First-principles data

Compound, Symmetry, Theory, Spectral reflectance R(λ) at 450 nm [%], Spectral reflectance R(λ) at 550 nm [%], Spectral reflectance R(λ) at 633 nm [%], Spectral reflectance R(λ) at 650 nm [%]
RhPd3Cu2, P4/mmm, r²SCAN, 62, 67, 70, 70
Sc3Ni4Sn4, Immm, r²SCAN, 47, 45, 48, 48
La2NiRhSn4, Amm2, r²SCAN, 43, 44, 48, 48
SrRhPb, C2/m, r²SCAN, 44, 52, 57, 57